First-principles data

Crystal & Symmetry & Case & Theory & Calculated band gap [eV] & lab value \\
\hline
NaSrCoH$_6$ & F-43m, No. 216 & - & optB88-vdW & 1.97 & - \\
NbV$_3$Mo$_2$Si$_2$ & Pmm2, No. 25 & ε = +1.5% along [010], all other strain components zero & HISS & 0.00 & - \\
Cs$_2$KHSe$_2$O$_8$ & C2/m, No. 12 & - & evGW0@r²SCAN & 7.90 & - \\
Ca4Mg2As2BiSb & Cm & +1% uniaxial strain along [001] & DFT (r2SCAN) & 1.26 & - \\
Sc$_5$RhPd$_4$ & P4/mmm, No. 123 & (100) plane strained biaxially by +2%, remaining dimensions unchanged & DFT-PBEsol & 0.00 & - \\
BiAlF6 & R-3 & - & hybrid DFT (HSE06) & 7.09 & - \\
Ba$_2$PbTe$_3$ & P-3m1, No. 164 & - & DFT (r2SCAN) & 2.05 & - \\
HfVBr$_6$ & P-31m, No. 162 & spin-parallel state & r²SCANh & 2.00 & - \\
PbS & I4/mmm, No. 139 & - & M06-2X & 3.19 & PbS (Fm-3m): band gap = 0.41 eV (bulk) \\
MoRh8 & I4/mmm & - & DFT (r2SCAN) & 0.00 & - \\
C$_9$H$_3$BCl$_4$F$_2$N$_2$ & P-1, No. 2 & pressure: 3 GPa & HISS & 2.21 & - \\
Al$_2$TiO$_5$ & Pnnm, No. 58 & - & TASK & 4.76 & - \\
Cd$_2$Zn$_3$Se$_5$ & I-4m2, No. 119 & - & evGW@r²SCAN & 2.05 & - \\
AlTe$_2$ & P-1, No. 2 & - & HSE06+D3 & 1.01 & - \\
Ba$_2$Li$_2$STeF$_2$ & P4mm, No. 99 & - & B3LYP & 4.07 & - \\
CuPtNi$_2$Al$_2$ & Amm2, No. 38 & +1.6% uniaxial strain parallel to [001] & r²SCAN+rVV10 & 0.00 & - \\
NiCu$_6$ & C2/m, No. 12 & - & hybrid DFT (HSE06) & 0.00 & - \\
triclinic Rb2TeSeS4 & P1 & under uniaxial strain of +2.4% in the [001] direction & DFT (LDA) & 1.25 & - \\
TiMoPbC & P6$_3$mc, No. 186 & - & hybrid DFT (HSE06) & 0.00 & - \\
Ru$_2$CoNiAl$_4$ & Immm, No. 71 & - & vdW-DF2 & 0.00 & - \\
Zr$_5$Te$_4$ & I4/m, No. 87 & under biaxial strain of -4.5% in the (001) plane & revTPSS & 0.00 & - \\
MgSnCl$_6$ & R-3, No. 148 & - & DFT (LDA) & 2.21 & - \\
GeSe2 & P21/c & - & PBE0 & 3.28 & GeSe2 (amorphous): optical gap = 2.2 eV (optical absorption) \\
MnZr$_3$O & Cmcm, No. 63 & - & TM & 0.00 & - \\